4H-SiC (0001) surface with the remaining sites H-covered, reaction H(g) + SiH2Cl* → SiH2* + HCl(g) (abstraction by a radical) at a surface Si atom, with an H-terminated Si neighbour, 0.98 nm² supercell
functional: rev-vdW-DF2//r²SCAN+rVV10
remark: r2SCAN+rVV10 missed its lab check on barriers
activation barrier (from the adsorbed state): 0.20 eV
transition-state energy (relative to the separated reactants): 0.17 eV
reverse barrier (from the adsorbed products): 0.59 eV
overall barrier (largest rise from any state to a later one, desorption included): 0.20 eV